Computed values

With DFT-HSE06, we obtain for Cd1 O8 Sn3 Zn1 [No. 8] (remark: doubtful: the cell and its end members may not have kept one structure) a mixing energy relative to Cd<sub>2</sub>Sn<sub>3</sub>O<sub>8</sub> and Zn<sub>2</sub>Sn<sub>3</sub>O<sub>8</sub> in the C2/m structure of 8.289 meV per atom.